crystal, space group, case, theory, remark, result
Be-Ge co-doped wurtzite GaN with 12.5% Be and 12.5% Ge on the cation sites, -, "σ = 0, single SQS configuration, Ga36Be6Ge6N48", DFT (LDA), not checked against measurements, "thickness-extensional coupling factor squared, k_t² 1.2 %"
rhombohedral lanthanum aluminate, -, "Ca-H pair (Ca_La–H_i), most favourable atomic arrangement for each defect charge", hybrid DFT (HSE06), "rough, as the host's stress is far from linear; the pair may not be bound; it may have changed its form; not checked against measurements", "ΔE_form (-2% biaxial strain, (001) plane, q = -2, E_F at VBM) 92 meV; ΔE_form (+1% strain, uniaxial stress ∥ [100], q = -2, E_F at VBM, most stable orientation) -149 meV"
hydroxylated (-111) face of monoclinic-phase HfO2 with singly coordinated OH at 2.3 nm⁻² and bridging OH at 2.3 nm⁻², -, "band of the bend of OH bonded to two Hf (the higher in wavenumber of 2 such; 2 modes per cell) at the reacting site after the step O-H* + MoOCl4 → O-MoOCl3* + HCl, 1.3 nm² supercell", DFT-PBEsol, "not checked against measurements; other bonds also changed, which the equation doesn't show; the product may have lower forms; rough, from few k-points", "absolute IR intensity A per cell (E ∥ surface, both directions summed) 210 km/mol"
"isolated (11-20)-oriented La2O3 film with 9 cation layers, taken from the hexagonal P-3m1 structure", -, "bare slab, Miller indices for a 3.9 × 3.9 × 6.1 Å cell", r²SCAN+rVV10, not checked against measurements, "surface stress along the 6.08 Å cell edge (tensile positive) -0.25 N/m; τ_⊥ (surface stress normal to the 6.08 Å cell edge, tension positive) 1.54 N/m; absolute in-plane shear surface stress parallel to the 6.08 Å cell edge 1.07 N/m"
single Ru adatom at a square-microfacet (A-type) step on Ru(0001) with Al occupying every third site along its edge, -, -, transition-state theory on PBEsol, "the same calculation in r2SCAN+rVV10 missed its lab check on barriers; a lower route may have been missed; the added element's arrangement is assumed; the prefactor is assumed, and may be tenfold off", step-edge exchange rate per path for adatom descent at 25 °C 4500 s⁻¹; step-edge exchange rate per path for adatom descent at 100 °C 270000 s⁻¹; step-edge exchange rate per path for adatom descent at 250 °C 2.9e+07 s⁻¹; step-edge exchange rate per path for adatom descent at 400 °C 3.9e+08 s⁻¹
titanium disilicide, Cmcm, "Ir diffusion by exchange with a vacancy, on the Si site, paired with a V_Si, axes a < c < b", RPBE on r²SCAN geometries, not checked against measurements, "E_b(solute–vacancy), with E_b > 0 for attraction -0.14 eV"
amorphous In-Ga-Zn oxide (In:Ga:Zn = 1:3:2), -, "12 O atoms (those within 4 Å of the defect) at interstitial H (charge -1; as H on metal; nearest metals Zn at 1.6 Å, Ga at 1.9 Å, Ga at 2.7 Å, Zn at 2.7 Å and Zn at 3.6 Å)", DFT (r2SCAN), "not checked against measurements; a learned potential made the glass; usually not the lowest form at this charge; without the cell's charged background, about 0.2 eV higher per unit of positive charge", average initial-state O 1s BE shift vs. the same atoms in the defect-free cell -0.29 eV
"InAlP2:Be (P-4m2, 12.5% of In sites, [Be] = 1.4×10²¹ cm⁻³)", -, "ordered alloy, periodic dopants in charge state q = 0, undoped lattice parameters from r2SCAN, w/o SOC", TASK on r²SCAN geometries, not checked against measurements, "VBM shift upon doping, with host-core alignment 0.097 eV; VBM spectral weight 96 %; beryllium character of the valence band edge 0.9 %; host-core-aligned shift of the conduction band minimum (CBM) with doping 0.115 eV; spectral weight P_Km(k) of the conduction band edge state 98 %; Be-projected weight of the conduction-band edge 2.3 %"
MgO, Fm-3m, "Ag on Mg's site, charge +2, spin 1/2, about D4h symmetry, nucleus: Ag with 6 O at 2.02 to 2.17 Å, part of the defect and with the most spin", PBEsol on HSE06 geometries, -, Voronoi atomic spin population ρ 0.305 electrons
HfZrO4, Cmmm, "Ca on Zr's site, with the pure elements as reservoirs", hybrid DFT (HSE06), a hybrid suits this metal reservoir poorly; not checked against measurements, formation energy ΔE_f with the Fermi level at the center of the bandgap 3.43 eV; most stable charge state with the Fermi level at midgap -2 e; formation energy in the +1 charge state with the Fermi level at the valence band maximum 6.78 eV; formation energy in the -2 charge state with the Fermi level at the valence band maximum 8.79 eV
ferroelectric Pca2_1 Hf0.5Zr0.5O2(001) film sandwiched between Mo(110) electrodes under short-circuit conditions, -, "8 cation planes thick, ordered alloy, bcc Mo strained to fit the film, abrupt single-domain model, polarization counted from cubic fluorite, with Mo in place of all the outermost cations and 1 O added for each outermost cation at its top interface", TASK on r²SCAN+rVV10 geometries, not checked against measurements; sensitive to spin, "ΔΦ_Bn (mean of top and bottom interfaces, up minus down polarization) -0.06 eV"
rutile germanium dioxide, -, "Ga-Si pair (GaGe–SiGe), charge 0, spin 1/2, about Cs symmetry, nucleus: Ge with 6 O at 1.87 to 1.92 Å, 4.27 Å from the atom with the most spin, mean of 2 alike", DD-PBE0 on HSE06 geometries, the isotropic part lacks core polarization, isotropic ⁷³Ge hyperfine constant 1.80 MHz; anisotropic ⁷³Ge hyperfine coupling constant b (A∥ = a + 2b) -0.10 MHz
the reaction SiCl4* → SiCl3* + Cl* on Ni/Si-terminated NiSi(111) precovered with 0.6 iPr-dad per nm², -, "1.54 nm² cell, iPr-dad: 1,4-diisopropyl-1,4-diazabutadiene", RPBE//rev-vdW-DF2, the saddle is mainly another motion than the bond's breaking, E_TS − E(gas-phase reactant) 0.95 eV
ALD cycle of NiCp2 then H2O depositing Ni thermally on Ni(111), -, "doses: 10 Pa for 2 s then 100 Pa for 10 s, with 5 s purges", a mean-field microkinetic model on rev-vdW-DF2 (worse than guessing on published processes), "this model missed its lab check; may miss an oxide, with no Hubbard U; the model has no sink for the precursor's carbon, so any that stays limits growth; no growth of Ni, with solid C favoured; that may be false, as this functional puts deposition too far uphill", net Ni deposition per ALD cycle at 100 °C 0.00 atoms/nm²; net Ni deposition per ALD cycle at 200 °C 0.00 atoms/nm²
amorphous phase of In-Ga-Zn-O with 5:1:3 cation stoichiometry, -, "O atom (bonded to 2 In and 1 Ga; 2.89 Å from the defect) at an O vacancy with one H 3.8 Å away (charge -1; as H on metal; the missing O was bonded to 1 Ga and 2 Zn; the metals nearest to the vacant site are In at 1.6 Å, In at 1.8 Å, Zn at 1.9 Å, Zn at 3.5 Å and In at 3.6 Å)", HSE06 on r²SCAN geometries, "such values missed their lab check; a learned potential made the glass; it may ionize in a larger cell; metals trap two of the electrons, and in HSE06 such forms are almost never as stable as charge +1", NQCC C_Q for ¹⁷O -3.50 MHz
Si atom occupying an Ir site in amorphous Ir45Ta55, -, mean value over the sites sampled, RPBE on r²SCAN geometries, not checked against measurements; a learned potential made the glass; only 1 site gave a value; sites were chosen for an easy hop of the host's atom, binding energy to a neighboring Ir vacancy (positive = attractive) 0.18 eV; vacancy exchange barrier with a neighboring Ir vacancy 0.98 eV
one additional La atom in a densified amorphous SiO2 network, -, E_F = (E_VBM + E_CBM)/2, DFT (r2SCAN), not checked against measurements; the glass is a bond-switching model, most stable charge state 1 e
zinc-blende gallium antimonide, F-43m, "vacancy-H pair (V_Sb–H_i), charge 0, Cs symmetry, local vibrational mode: the highest of 3, mainly a stretch of Ga-H", PBEsol at r²SCAN's lattice, -, "ω_harm (64-site cell, 1 k-point) 1694 cm^-1"
reaction NiCl2* → NiCl* + Cl* on Ni-terminated δ-Ni2Si(100) (axes b < a < c) precovered with 5.7 Cl per nm², -, 1.05 nm² surface supercell, harmonic transition-state theory on optB88-vdW//rev-vdW-DF2, the same calculation in rev-vdW-DF2 missed its lab check on clean surfaces' barriers; the saddle has no imaginary mode on a rigid slab, "log10 of the reactive sticking probability at 300 °C, assuming no blocking by the layer 0.0"
amorphous In-Zn-O with In:Zn = 2:1, -, "O atom (bonded to 3 In and 1 Zn; 3.68 Å from the defect) at an O vacancy with one H 2.5 Å away (charge -1; as H on metal; the missing O was bonded to 4 In; the metals nearest to the vacant site are In at 1.6 Å, In at 1.9 Å, In at 2.4 Å, In at 2.6 Å and Zn at 3.6 Å)", LAK on r²SCAN geometries, "such values missed their lab check; a learned potential made the glass; it may ionize in a larger cell; metals trap two of the electrons, and in HSE06 such forms are almost never as stable as charge +1", NQCC C_Q for ¹⁷O 1.90 MHz
OH-terminated α-cristobalite SiO2(101) with 4.9 OH nm⁻² as single silanols, -, "reaction O-GaEt2* + N2O → O-GaEt(OEt)* + N2 (oxidant's insertion; following O-H* + GaEt3 → O-GaEt2* + C2H6; the grafted Ga is bonded to one O and one OH of the surface), 1.63 nm² surface cell", transition-state theory on HSE06-D3(BJ)//r²SCAN+rVV10 with a CCSD(T) cluster correction, not checked against measurements, log10 of the reaction rate per free site (s⁻¹) from the gas phase at 1 Torr and 100 °C -19.8; log10 of the reaction rate per free site (s⁻¹) from the gas phase at 1 Torr and 200 °C -14.9; log10 of the reaction rate per free site (s⁻¹) from the gas phase at 1 Torr and 300 °C -11.7; log10 of the reaction rate per free site (s⁻¹) from the gas phase at 1 Torr and 400 °C -9.4; common logarithm of the rate coefficient in s⁻¹ for reaction from the adsorbed state at T = 100 °C -13.3; common logarithm of the rate coefficient in s⁻¹ for reaction from the adsorbed state at T = 200 °C -7.8
zinc-blende ZnS, F-43m, "S vacancy (VS), spin magnetic moments of 0 and 1 μB in charge states +2 and +1, respectively", DD-r²SCAN, one charge is never the lowest (negative U), (+2/+1) thermodynamic transition level above the valence band edge 2.30 eV; (+2/+1) thermodynamic transition level below the conduction band edge 1.64 eV
Cl-terminated Si0.5Ge0.5(100)-(2×1) (one Cl per dimer atom), -, "O atom (bonded to Si and Ge of the surface) of reacted O3 (split into 2 × O (on Si) and O (on Ge and Si)), surface concentration Γ = 0.82 nm⁻²", r²SCAN ΔSCF on r²SCAN+rVV10 geometries, not checked against measurements; one random arrangement of the alloy; other products may be lower, "BE(O 1s) − BE(O 1s, O bonded to O in O3 gas) -5.14 eV; initial-state component of the O 1s binding-energy shift with respect to O bonded to one other O in the free O3 molecule -2.04 eV; final-state relaxation contribution to the O 1s chemical shift referenced to O bonded to O in the free O3 molecule -3.10 eV"
"rupture of the Si–N linkage of Si(NH2)2(OH)-NHSiH3, a molecular model of silicon nitride, by HF together with acetic acid in aqueous medium", -, "3 extra explicit H2O, [preassociated etchant] = 1 M, associative mechanism", ωB97M-V/C-PCM//B3LYP-D4, "this method missed its lab check; in ωB97M-V/SMD it lies below a neighboring minimum, so is no barrier from that side", G(TS2) − G(separated reactants) for H transfer at 25 °C -45.1 kJ mol⁻¹; Gibbs free energy change at 25 °C from the separated reactants to transition state 4 (H-transfer step) -58.3 kJ mol⁻¹